formula & space group & case & method & remark & result \\
\hline
wurtzite GaN & P63mc & Mg on Ga's site next to P on N's site, charge 0, spin 1/2, about C3v symmetry, nucleus: Mg with 3 N at 1.99 Å and 1 P at 2.49 Å, part of the defect, 2.49 Å from the atom with the most spin & DD-PBE0 on HSE06 geometries & - & magnesium-25 quadrupole coupling constant eQV_zz/h 22.6 MHz; integrated spin magnetization in the atom's Voronoi volume 0.052 electrons \\
4H-CSi & - & complex formed by O replacing C and Mg replacing Si, 4H polytype, charge +1, spin 1/2, on the hexagonal site of C and the quasi-cubic site of Si, about C1 symmetry, nucleus: Mg with 3 C at 2.05 to 2.16 Å and 1 O at 2.09 Å, part of the defect, 2.16 Å from the atom with the most spin & PBEsol on HSE06 geometries & - & magnesium-25 quadrupole coupling constant eQV_zz/h -14.3 MHz; integrated spin magnetization in the atom's Voronoi volume 0.044 electrons \\
wurtzite AlN & P6$_{3}$mc & complex formed by a vacancy on the N sublattice and Mg replacing Al, charge -1, spin 1/2, about Cs symmetry, nucleus: Mg with 3 N at 2.03 to 2.07 Å, part of the defect, 3.0 Å from the atom with the most spin & HSE & - & magnesium-25 quadrupole coupling constant eQV_zz/h 10.1 MHz; quadrupolar asymmetry parameter η$_{Q}$ 0.25; integrated spin magnetization in the atom's Voronoi volume 0.060 electrons; PAW-sphere p spin population of the atom 0.002 electrons; d-projected spin magnetization within the atom's PAW sphere 0.004 electrons \\
h-BN & - & complex formed by interstitial H and Mg replacing B, at the measured lattice, charge +1, spin 1/2, about C1 symmetry, nucleus: Mg with 4 N at 1.96 to 2.12 Å and 1 H at 2.12 Å, part of the defect, 2.0 Å from the atom with the most spin & HSE & - & magnesium-25 quadrupole coupling constant eQV_zz/h -12.0 MHz; quadrupolar asymmetry parameter η$_{Q}$ 0.49; integrated spin magnetization in the atom's Voronoi volume 0.000 electrons; spin-up minus spin-down s occupation in the atom's PAW sphere -0.003 electrons; d-projected spin magnetization within the atom's PAW sphere 0.003 electrons \\
periclase (MgO) & - & Cu replacing Mg, charge 0, spin 1/2, about D4h symmetry, nucleus: Mg with 6 O at 2.09 to 2.17 Å, 4.2 Å from the atom with the most spin, mean of 2 alike & PBEsol on HSE06 geometries & - & magnesium-25 quadrupole coupling constant eQV_zz/h 3.73 MHz; integrated spin magnetization in the atom's Voronoi volume 0.006 electrons \\
HfO$_{4}$Zr & Pc & complex formed by Ta replacing Hf and Mg replacing Hf, polar orthorhombic phase, Hf and Zr in alternate (001) planes, charge -2, spin 1/2, about C1 symmetry, nucleus: Mg with 6 O at 2.07 to 2.30 Å, part of the defect, 3.59 Å from the atom with the most spin & DD-PBE0 on HSE06 geometries & the sign means little, as η is near 1 & magnesium-25 quadrupole coupling constant eQV_zz/h -5.05 MHz \\
α-Al$_{2}$O$_{3}$ & - & complex formed by Mg replacing Al and C replacing O, charge 0, spin 1/2, about C1 symmetry, nucleus: Mg with 5 O at 1.94 to 2.17 Å, part of the defect, 2.44 Å from the atom with the most spin & DD-PBE0 on HSE06 geometries & - & magnesium-25 quadrupole coupling constant eQV_zz/h 7.70 MHz; integrated spin magnetization in the atom's Voronoi volume 0.029 electrons \\
beta-Ga$_{2}$O$_{3}$ & C2/m & complex formed by N replacing O and Mg replacing Ga, charge +3, spin 1/2, on the O site with 3 Ga at a mean 1.91 Å and the Ga site with 6 O at a mean 2.00 Å, about C1 symmetry, nucleus: Mg with 5 O at 1.93 to 2.17 Å, part of the defect, 2.62 Å from the atom with the most spin & PBEsol on HSE06 geometries & the sign means little, as η is near 1 & magnesium-25 quadrupole coupling constant eQV_zz/h -11.6 MHz \\
β-N$_{4}$Si$_{3}$ & - & complex formed by Mg replacing Si and B replacing Si, charge 0, spin 1/2, about C1 symmetry, nucleus: Mg with 4 N at 1.90 to 2.06 Å, part of the defect, 2.06 Å from the atom with the most spin & HSE & - & magnesium-25 quadrupole coupling constant eQV_zz/h 17.3 MHz; quadrupolar asymmetry parameter η$_{Q}$ 0.26; integrated spin magnetization in the atom's Voronoi volume 0.003 electrons; spin-up minus spin-down s occupation in the atom's PAW sphere -0.001 electrons; d-projected spin magnetization within the atom's PAW sphere 0.002 electrons \\
monoclinic HfO$_{2}$ & P2$_{1}$/c & complex formed by Mg replacing Hf and F replacing O, charge 0, spin 1/2, on the O site with 3 Hf at a mean 2.08 Å, about C1 symmetry, nucleus: Mg with 1 F at 2.07 Å and 6 O at 2.13 to 2.40 Å, part of the defect, 2.17 Å from the atom with the most spin & r²SCAN on HSE06 geometries & this charge is never the stable one & magnesium-25 quadrupole coupling constant eQV_zz/h -4.66 MHz; integrated spin magnetization in the atom's Voronoi volume -0.003 electrons \\